DFT results

Y3CuAu3 (Imm2) by DFT (r2SCAN) => interband ε2 at 0.5 eV 68, interband ε2 at 0.75 eV 49, interband ε2 at 1 eV 43, interband ε2 at 1.25 eV 35, interband ε2 at 1.5 eV 27, interband ε2 at 2 eV 13
Ba4Si23 (Pm-3n) by DFT (r2SCAN) => bulk modulus B0 81 GPa [measured: bulk modulus = 93 GPa (type-I clathrate, Murnaghan fit of P-V data)]